Calculated properties

| Formula | Symmetry | Method | Result |
|---|---|---|---|
| K3Co4O8 | #99 | r2SCAN+U | net magnetization 0.01 μB/atom |
| HfZr2Si3O12 | #70 | PBE0 | cell volume per atom 10.8 Å³/atom |
| Na3NiO2N | Cmc21 | r2SCAN | mass density 3.19 g/cm³; E_hull (compound itself excluded from the hull) 229 meV atom⁻¹; cohesive energy (E_coh) 3.47 eV atom⁻¹ |
| ScTi6Cl14 | #1 | r2SCAN+U+rVV10 | theoretical band gap 1.14 eV |